DFT results

As6 Na1 Rb1 Ru6 Sr2 in #99 was studied in r²SCAN+rVV10, where its weighted surface energy of the Wulff shape equals 0.46 J/m^2, its percentage of total facet area from the dominant form in the equilibrium morphology equals 78 %, its particle flatness (Wulff model) equals 6.94, its elongation ratio of the Wulff shape equals 1, its sphericity of the equilibrium crystal shape equals 0.54 and its 5 nm particle formation energy equals -0.500 eV/atom.